DFT results

Formula  Symmetry  Case  Theory  Result
tetragonal ordered Cs₀.₇₅Rb₀.₂₅BaAs₀.₅Sb₀.₅  I4mm  -  RS-DDH  theoretical band gap 1.46 eV
monoclinic Ba₃Zn₄Ga₂  C2/m  Cd at the Zn position (next to 2 Ga and 1 Zn), 1/12 substitution  PBEsol  density of states within about 0.4 eV of the Fermi level 0.818 states/eV per atom
tetragonal AgGaS₂  -  Ta at the Ga position, 1/10 substitution  HSE06  substitution energy 1.69 eV
monoclinic Zr₂WCrMo₂  C2/m  -  PET-OMat-S (machine-learned potential)  shear modulus (Hill average) 61.07 GPa; Young's modulus (Hill average) 165.2 GPa; highest zone-centre vibration of the computed cell 314.2 cm⁻¹; energy of mixing from Zr2WMo3 and Zr2WCr3 in the R-3m structure 6.776 meV/atom; Poisson's ratio (Hill average) 0.353; longitudinal speed of sound in a polycrystal 5.297 km/s